We ran DFT-r2SCAN on the (100) surface of Cs2MgSn in Cmcm, no. 63 and found that its surface energy is 0.17 J/m².
When CuAl2-type Ta2Ni is calculated with DFT-r2SCAN, the bulk modulus is 232 GPa.
We ran DFT-r2SCAN on SrLaZnTaO6 in P21 and found that its volume is 12.8 Å³ per atom.
We ran DFT-r2SCAN on Tb4WGa12 in Im-3m, no. 229 and found that its formation energy is -0.53 eV per atom.
We ran DFT-r2SCAN on Lu5ScAl6O18 in Pmc21, no. 26 and found that its volume is 9.8 Å³ per atom.
When zinc selenide in Pbam, no. 55 is calculated with r²SCAN+rVV10, the calculated band gap is 1.94 eV. Experiment gives ZnSe (zincblende, F-43m) a band gap of 2.82 eV (direct).
We ran DFT-r2SCAN on AuHf8C4PBr7 in Cm, no. 8 and found that its formation energy is -1.18 eV per atom.
We ran DFT-r2SCAN on CaFe2Si2 in I4/mmm, no. 139 and found that its largest atomic moment is 2.35 μB, its magnetisation is 0.00 T, its size of the spin polarisation at Fermi level is 0.00 % and its lead of parallel spins over the best other order is -7 meV per magnetic atom.
We ran DFT-r2SCAN on TaNb3Fe4Ru4Al4 in P-43m, no. 215 and found that its bulk modulus is 238 GPa.
We ran DFT-r2SCAN on CaMg4O5 in C2/m, no. 12 and found that its shear modulus is 110 GPa and its Young's modulus is 265 GPa.
We ran DFT-r2SCAN on Pd5Zn21 in Fmm2, no. 42 and found that its volume is 14.1 Å³ per atom.
When the (010) surface of NaNi17CuIn36Sn5 in P1, no. 1 is calculated with DFT-r2SCAN (remark: on the NaIn3 side of (010), with the saddle 0.20 eV below the gas), the barrier to splitting gaseous H2 in r2SCAN is 0 eV.